Computed values

## ordered Si<sub>0.375</sub>Ge<sub>0.625</sub> in Cm, no. 8
GGA-PBE results
⟨d<sub>NN</sub>⟩ (Si site, 4-fold coordination): 2.420 angstrom